the Fe1 Si2 Zr2(010) surface (C2/m) (7.7 Å thick film) was studied in DFT-r2SCAN, where its computed bandgap equals 0.0 eV.

Cs2InCrI2Cl4 (I4/mmm) was studied in PBEsol+DMFT, where its largest screened d-shell local moment in the paramagnetic phase equals 3.260 μ_B and its largest instantaneous d-shell magnetic moment equals 3.428 μ_B.

The (001) surface of CsI2Br (Pnma) (14.5 Å film) was studied in DFT-r2SCAN, where its conduction band minimum below the vacuum level equals 4.0 eV.

The (110) surface of CaYAuAg (F-43m) (5.0 Å film) was studied in rMS-RPBEl, where its computed bandgap equals 0.0 eV.